PET-MAD-S 1.6 (machine-learned potential) predicts that rhombohedral ordered Cd0.8Hg0.2Te [R3m] has a bulk elastic modulus of 37 GPa.
SCAN+rVV10 gives monoclinic niobium sesquioxide (Nb2O3) [C2/c] an E_f of -2.65 eV per atom.
r2SCAN predicts that Mg2AgInSe4 [I-42m] (at 2 GPa) has a unit-cell edge length a of 6.011 Å, a c-axis length of 11.59 Å, a mass density of 4.657 g cm⁻³, an average nearest-neighbour interatomic distance of 2.558 Å, a shortest center-to-vertex distance in the In coordination polyhedron of 2.574 Å and a maximum first-shell bond length around indium of 2.574 Å.
SOGGA predicts that Ca6MgCd3Al2 [I4mm] has a near-Fermi-level density of states (DOS, window half-width ≈ 0.4 eV) of 0.603 states/eV per atom.